Calculations on Al₆Cu (I4/mmm, #139) with PBEsol yield a V/N of 15.3 Å^3/atom.
Calculations on BiInS₃ (Pnma, #62) with PET-MAD-S 1.6 (machine-learned potential) yield a V/N of 24.6 Å^3/atom.
Calculations on La₂RuSi (R3m, #160) with PBEsol yield a V/N of 28.4 Å^3/atom.
Calculations on AgBC₄N₄ (silver tetracyanoborate) (P-43m, #215) with SCAN+rVV10 yield a V/N of 18.5 Å^3/atom.
With HSE06, we obtain for ordered AcLa₂O₄I₀.₅Br₀.₅ (I4/mmm, #139) a V/N of 21.4 Å^3/atom.
With r2SCAN, we obtain for BeGeLi₂ (Imm2, #44) a V/N of 12.3 Å^3/atom.
With optPBE-vdW, we obtain for BaBi₂Mg (P4/nmm, #129) a V/N of 35.2 Å^3/atom.
Calculations on CuBiO3 (Pnma) with PBEsol yield a V/N of 12.2 Å^3/atom.